| Crystal | Symmetry | System | Theory | Remark | Result |
|---|---|---|---|---|---|
| Si<sub>3</sub>H<sub>8</sub>(ads) → SiH<sub>3</sub>SiHSiH<sub>3</sub>(ads) + H(ads) on TaSi<sub>2</sub>(10-12) (Si termination, Si precoverage 11.8 nm⁻²) | - | lateral cell area: 1.53 nm² | harmonic transition-state theory on RPBE//rev-vdW-DF2 | - | log10 of the reverse rate coefficient in s⁻¹ per surface site at 300 °C, for unit coverages of the reacting species -4.5; base-10 logarithm of the reactive sticking coefficient at 300 °C -13.5 |
| amorphous SiO<sub>2</sub> surface with an OH density of 4.1 nm⁻² | - | reaction O-H* + O-Sb(OEt)2* → (O)2Sb(OEt)* + EtOH (later ligand exchange; following O-H* + Sb(OEt)3 → O-Sb(OEt)2* + EtOH; the grafted Sb is bonded to one O of the surface), lateral cell area of 1.45 nm² | r2SCAN+rVV10 | one patch of a glass that a learned potential made | zero-point energy correction to the activation energy -0.07 eV; change in the reaction energy on including ZPE, with the products fully separated -0.04 eV |
| Si substituted on one Ti lattice site 0.8 Å below the mixed-terminated (Si/Ti) TiSi(210) surface | - | a > c > b | rev-vdW-DF2 | - | vertical offset of Si above the highest atoms of the clean substrate -0.87 Å; Si off-centering distance 0.50 Å; distance between Si and its nearest Si neighbour 2.44 Å; Si–Ti NN distance 2.76 Å; q<sub>Bader</sub>(Si) -0.18 e; maximum host-atom displacement 0.22 Å |
| amorphous SiO<sub>2</sub> with an amorphous Al<sub>2</sub>O<sub>3</sub> overlayer | - | O atom (bonded to 1 Si at 1.68 Å and 2 Al at 1.89 to 1.91 Å; 2.6 Å from the defect's centre; 0.2 Å into the amorphous SiO2 from the interface) at an O vacancy with added H (charge +1; 1.1 Å into the amorphous Al2O3 from the interface) in a stack | HSE06 | one small model of the interface | IAO atomic charge of oxygen in the electronic ground state -0.88 e |
| amorphous InZnO_x (In/Zn = 1/5) | - | O atom (bonded to 3 In and 1 Zn; 2.78 Å from the defect) at an O vacancy holding one H (charge +1; as H on metal; the missing O was bonded to 2 In and 2 Zn; nearest metals Zn at 2.0 Å, In at 2.2 Å, Zn at 2.3 Å, In at 2.4 Å and In at 2.8 Å) | LAK on r2SCAN geometries | such values missed their lab check; a learned potential made the glass | ¹⁷O quadrupole coupling constant (C_Q) -2.01 MHz |
| initially bare Cu(100), after adsorbing 11.8 F per nm² | - | 1.01 nm² cell | r2SCAN+rVV10 | a rebuilt layer, which a real surface needn't reach; this method missed its lab check on level shifts | φ 6.58 eV; work function change relative to the unmodified surface 1.98 eV |
| uncovered (111) face of iridium | - | band of the Zn-C stretch of CH2 bonded to C and Zn (one mode per cell) at the reacting site after the step ZnEt2 → ZnEt* + Et*, A<sub>cell</sub> = 1.0 nm² | r2SCAN+rVV10 | such values missed their lab check in r2SCAN+rVV10; noisy force constants; the product may have lower forms | vibrational frequency in the harmonic approximation 524 cm⁻¹; harmonic frequency of the deuterated isotopologue (D replacing H) 480 cm⁻¹ |
| cassiterite (SnO<sub>2</sub>) | - | Pd<sub>Sn</sub>, energetically preferred configuration in each charge state | HSE06 | not checked against measurements | lowest eigenvalue of the elastic dipole tensor in charge state 0 (positive for lattice expansion) -7.0 eV; P<sub>2</sub> (q = 0), elastic dipole tensor eigenvalue with P<sub>1</sub> ≤ P<sub>2</sub> ≤ P<sub>3</sub> (positive for expansion) -6.4 eV; highest principal component of the elastic dipole tensor, P<sub>max</sub> (charge state 0, positive for expansion of the host) -5.2 eV |
| vacancy-compensated Ca-doped Hf<sub>0.5</sub>Zr<sub>0.5</sub>O<sub>2</sub> in the antipolar Pbca structure, 6.25% Ca on cation sites, 3.12% V_O on O sites | - | on a (001) polar-phase template at -2% epitaxial strain, in its own energetically favored orientation, one Hf<sub>15</sub>Zr<sub>15</sub>Ca<sub>2</sub>O<sub>62</sub> quasirandom configuration | LDA | not checked against measurements | relative energy with respect to the ferroelectric Pca2_1 film -48.1 meV per formula unit |
| amorphous InZnO_x (In/Zn = 2/1) | - | H atom (neighbours In at 1.85 Å (which has 4 O), In at 1.89 Å (5 O); nearest O at 2.62 and 2.68 Å; H at 2.26 Å) at an O vacancy holding two H (charge 0; as two H on metals; the missing O was bonded to 2 In and 2 Zn; nearest metals Zn at 2.1 Å, In at 2.3 Å, In at 2.5 Å, In at 3.0 Å and Zn at 3.3 Å) | LAK on r2SCAN geometries | such values missed their lab check, which had only other elements; a learned potential made the glass; includes a lasting rearrangement of the glass | NQCC C_Q for ²H 0.055 MHz; electric-field-gradient (EFG) asymmetry η 0.53 |
| splitting of surface-bound CH<sub>3</sub>CH<sub>2</sub>OH into surface-bound CH<sub>2</sub>CH<sub>2</sub>OH and H on the rhodium (111) surface already carrying 1.9 ethylcyclopentadienyl ligands per square nanometer | - | lateral cell area: 1.57 nm² | harmonic transition-state theory on rev-vdW-DF2 | this method missed its lab check on clean surfaces' barriers | log₁₀ of the forward rate constant k<sub>f</sub> (s⁻¹) at 200 °C 5.3; log₁₀ of the forward rate constant k<sub>f</sub> (s⁻¹) at 300 °C 6.4; log₁₀ of the forward rate constant k<sub>f</sub> (s⁻¹) at 400 °C 7.2; log10 of the reverse rate coefficient in s⁻¹ per surface site at 300 °C, for unit coverages of the reacting species 6.8 |
| wurtzite GaN | - | P<sub>N</sub>-v<sub>N</sub> complex, C1-symmetric defect with net charge +1 | r²SCAN | - | average P–Ga bond length over 4 bonds to the defect P 2.215 Å; net integrated spin magnetization 0 μB |
| aqueous-phase attack of the OH⁻ ion that cleaves the Si–N bond of Si(NH<sub>2</sub>)<sub>3</sub>-NH<sub>2</sub> (a cluster representing silicon nitride) | - | 4 added explicit waters, c(etchant) = 1 mol/L, along the associative path | PBE0-D3(BJ)/SMD//B3LYP-D4 | this method missed its lab check; ωB97M-V's Si-N barriers are far below those from measured etch rates | ΔG‡ at 25 °C (maximum rise in G from the reactants or any prior minimum) 62.7 kJ mol⁻¹; log10 of the reaction rate per bond in 1/s from the Eyring equation at 25 °C with 1 M etchant 1.8 |
| WSi<sub>2</sub> | I4/mmm, #139 | palladium impurity atoms dissolved, rich limits from the elemental reference phases or the onset of spontaneous vacancy formation, neglecting secondary compound phases | RPBE on r2SCAN geometries | the same calculation in r2SCAN missed its lab check; may not be converged with the cell's size; this route is in doubt | activation energy for W-vacancy-mediated diffusion at equilibrium under W-rich conditions, referenced to the most stable site 9.44 eV; activation energy for Si-vacancy-mediated diffusion at equilibrium under W-rich conditions, referenced to the most stable site 2.09 eV; activation energy for W-vacancy-mediated diffusion at equilibrium under Si-rich conditions, referenced to the most stable site 7.97 eV; activation energy for Si-vacancy-mediated diffusion at equilibrium under Si-rich conditions, referenced to the most stable site 3.35 eV |
| an O vacancy near the interface of amorphous HfO2 on amorphous SiO2 (model 2) | - | 5.3 Å into the amorphous SiO2 from interface 1, total charge 0, reaction: Si-Si + H2O → Si-OH + H-Si | r2SCAN + harmonic transition-state theory | one path at one site in one model; only H's modes are counted; no tunnelling; not checked against measurements | forward-rate isotope ratio, H over D, at T = 125 °C 3.3; forward-rate isotope ratio, H over D, at T = 400 °C 2.3; ratio of reverse rate constants for H and D, k<sub>r</sub>(H)/k<sub>r</sub>(D), at 125 °C 1.7; ratio of reverse rate constants for H and D, k<sub>r</sub>(H)/k<sub>r</sub>(D), at 400 °C 1.5 |
| MoCp(CO)2(NO) adsorbed on Mo(110) precovered with 6.8 O per nm² | - | lateral cell area: 1.75 nm² | r2SCAN+rVV10//rev-vdW-DF2 | the same calculation in rev-vdW-DF2 missed its lab check on clean surfaces; an adsorbed state may be short-lived; it may split as it lands | shift in adsorption energy vs. the clean surface (positive if weaker) 0.72 eV |